ωB97M(2)//PBE0-D3(BJ) run on gas-phase reaction Ni(vtms)(CO)3 → Ni(CO)3 + SiMe3(vinyl), vtms: vinyltrimethylsilane (remark: this method missed its lab check) finished: bond dissociation energy at 298 K (as an enthalpy) = 126.0 kJ/mol
r2SCAN-D4//ωB97X-D3(BJ) run on gaseous guan, name: the neutral radical of the N,N'-diisopropyl-2-dimethylamidoguanidinato ligand (remark: not checked against measurements) finished: vertical IP = 7.84 eV, adiabatic ionisation energy to the rearranged cation = 5.55 eV, E(neutral) − E(anion) with both at the neutral equilibrium geometry = 1.64 eV, vertical photodetachment energy of the anion = 2.08 eV
ωB97X-D3(BJ) run on gaseous RhCl(PF3)2⁺, doublet, cation of: chlorobis(trifluorophosphine)rhodium finished: distance between Rh and Cl = 2.245 Å, shortest Rh–P bond length (central atom to ligand) = 2.159 Å, maximum Rh–P distance (central atom to ligand) = 2.280 Å, Cl-Rh-P bond angle (min.) = 79 deg, largest Cl–Rh–P bond angle = 177 deg, angle P-Rh-P = 97 deg
HSE06 on r2SCAN geometries run on melt-quenched amorphous InGaZnO₄ (quench rate 270 K/ps), O atom (bonded to 2 In and 1 Zn; 3.44 Å from the defect) at an O vacancy (charge +2; the missing O was bonded to 3 In; nearest metals In at 2.3 Å, In at 2.5 Å, In at 2.7 Å, In at 3.2 Å and Ga at 3.5 Å) (remark: such values missed their lab check; a learned potential made the glass) finished: ¹⁷O QCC (C_Q) = 5.03 MHz
PBEsol + Boltzmann transport with a constant mean free path run on ScZn₁₂ (space group #139), r2SCAN structure (remark: not checked against measurements) finished: transverse Lorentz-force magnetoresistance Δρ/ρ (mean over three axes, B × MFP = 100 T nm) = 3.0 %, transverse Lorentz-force magnetoresistance Δρ/ρ (mean over three axes, B × MFP = 1000 T nm) = 73 %, orbital Δρ/ρ (B ∥ I, three-axis average, Bℓ = 100 T nm) = 2.0 %, orbital Δρ/ρ (B ∥ I, three-axis average, Bℓ = 1000 T nm) = 32 %
r2SCAN+rVV10 run on a-SiBCN containing 8 at.% H (Si₂₈B₂₄N₅₄C₈H₁₀ cell), reaction B-C + H2 → B-H + H-C of one molecule with one B-C bond, at one 1.61 Å bond picked as typical, with the attacked B bonded to 2 N and 1 C, and the leaving C to 1 B and 3 Si at angles of 102°, 110° and 132° to the bond, in the product (remark: the glass is a bond-switching model) finished: net atomic charge on the attacked B (Bader) = 2.12 e, Bader charge of the leaving carbon = -2.14 e, atoms-in-molecules (AIM) net charge of the molecule's attacking hydrogen = -0.64 e, QTAIM charge of the transferred H atom = 0.02 e
ωB97M-V//ωB97X-D3(BJ) run on gas-phase dissociative electron attachment e⁻ + BMe2(NEt2) → BMe(NEt2)⁻ + CH3 (remark: not checked against measurements) finished: thermochemical onset at 0 K = 4.51 eV
r2SCAN+rVV10 run on amorphous HfO₂ surface with an OH density of 6.7 nm⁻², reaction [C4H4N]* + Hf(NMe2)4 → NMe2* + [C4H4N]Hf(NMe2)3 (Hf(NMe2)4 = tetrakis(dimethylamido)hafnium) at a full inhibitor layer of pyrrole (bound by pyrrole + OH* → C4H4N* + H2O; 3.3 per nm²), 1.19 nm² cell (remark: not checked against measurements; from a constrained structure, not a true saddle; one patch of a glass that a learned potential made; the constraint may raise the top) finished: ΔE_TS (vs. separated reactants) = 0.39 eV, transition-state energy relative to the adsorbed state = 1.37 eV
BEEF-vdW on rev-vdW-DF2 geometries run on bare α-Al2O3(0001), ordered monolayer of the alcohol C8H18O (R-OH → RO* + H*, R = octyl, H* on a surface anion), 5.11 molecules per nm², 1 per cell (remark: this kind of calculation missed its lab check; such changes were mostly too negative) finished: work function change upon coating (vacuum level shift, no band bending) = 1.31 eV
RPBE run on Th segregated at the Σ5 (310)[001] symmetric tilt grain boundary in fcc Ir, one solute atom per 0.94 nm² (remark: only its sign in r2SCAN was checked against measurements) finished: Δ(2γ_int) per solute atom in the Rice-Wang model, solute at its most stable site on either fracture surface (negative = embrittling) = -1.06 eV
LAK on r2SCAN geometries run on In-Ga-Zn oxide (amorphous, 1:1:2 metal atomic ratio), O atom (neighbours Zn at 1.95 Å (which has 4 O), Zn at 2.02 Å (4 O), In at 2.10 Å (6 O), In at 2.19 Å (4 O); 3.03 Å from the defect) at interstitial H (charge -1; as H on metal; nearest metals Zn at 1.7 Å, In at 1.9 Å, Zn at 2.7 Å, Ga at 2.9 Å and Zn at 3.4 Å) (remark: such values missed their lab check; a learned potential made the glass; usually not the lowest form at this charge; includes a lasting rearrangement of the glass) finished: ¹⁷O QCC (C_Q) = 2.27 MHz, electric-field-gradient (EFG) asymmetry η = 0.54
r2SCAN+rVV10 run on nonpolar layered hexagonal GaN with its layers held flat and beryllium substituting for 8.33% of the cations and oxygen for 8.33% of the anions, stress-free, one quasi-random Ga44Be4N44O4 cell (remark: not checked against measurements) finished: lattice parameter a = 3.256 Å, lattice constant c = 4.748 Å